Formula  Method  Remark  Result
oxidative addition reaction RhCl(CO) + Cl2 → RhCl3(CO) in the gas phase  ωB97X-D3(BJ)  -  Hirshfeld charge of Rh in the first reactant 0.40 e; reacting Cl–Cl bond distance in reactant 2 1.98 Å; bond order (Mayer) of the second reactant's Cl-Cl bond involved in the reaction 1.10; Hirshfeld partial charge on Cl at the reaction site of the second reactant 0 e
the gas-phase oxidative addition RhCl3 + CH3CH2I → Rh(C2H5)Cl3I  ωB97X-D3(BJ)  a ground state's spin is unsure  Hirshfeld charge of Rh in the first reactant 0.47 e